Calculated properties

NbIr3 in P63/mmc, (0001) surface, 8.9 Å film; r2SCAN; average nearest-neighbor distance ⟨dNN⟩ 2.673 Å; separation of the film's two opposite outermost atomic planes 6.567 Å; shortest interatomic contact 2.665 Å
tetragonal Y2Rh2Au(1 0 1) slab in P4/mbm, #127, 10.1 Å slab; r2SCAN; average nearest-neighbor distance ⟨dNN⟩ 2.694 Å; separation of the film's two opposite outermost atomic planes 9.209 Å; shortest interatomic contact 2.558 Å